First-principles data

- rhombohedral Pt3Ag4 (R3, #146), neutral Pt_Ag center (site 1 of 2), 28-atom simulation cell, Ag-rich chemical potentials: LDA (remark: doubtful: it includes the strain energy of another functional's geometry) defect formation energy -0.06 eV
- trigonal HfTiBr6 (P-31m, #162): MS-PBEl density of states N(E) averaged over approximately E_F ± 0.4 eV 0.405 states/eV per atom, electron spin polarization in an energy window around E_F 69.26 %
- orthorhombic PdAg5 (Cmmm, #65), Au_Pd center, 1 of 6 replaced: r²SCAN a-axis length 4.106 Å, length of lattice vector b 12.01 Å, c 4.111 Å, mean dopant–neighbour distance over the 12 closest atoms 2.892 Å, volumetric strain based on volume per atom 0.483 %
- monoclinic YScInN3 (P2/m, #10): r²SCAN+D3(BJ)-ATM calculated largest gap near E_F 1.470 eV, calculated electronic gap between occupied and empty levels 1.470 eV
- hexagonal LaZnIn (P6_3mc, #186), Ag_Zn center, 1 of 8 replaced: SevenNet-l3i5 (machine-learned potential) substitution energy E_sub 0.18 eV
- Hf3Zn2 (P4/mmm), (101) surface, 9.5 Å film: r²SCAN E_surf 2.04 J/m²
- V2W2B3C (Cm): r²SCAN average volume per atom 9.5 Å³/atom
- WMo3Se6Te2 (Pmm2), Br substituting for Te, 1 in 4: r²SCAN+rVV10 (remark: doubtful: it includes the strain energy of another functional's geometry) substitution energy E_sub 0.35 eV